DFT results

compound & symmetry & method & remark & bulk over shear modulus & longitudinal sound speed [km/s] & transverse sound speed [km/s] & mean sound speed [km/s] & Debye temperature [K] & minimum lattice thermal conductivity [W/(m K)] \\
\hline
Bi1 Pt2 Te1 & P$\bar{6}$m2, No. 187 & r2SCAN meta-GGA & metallic, and in good metals electrons carry most of the heat & 5.03 & 3.41 & 1.35 & 1.53 & 161 & 0.43 \\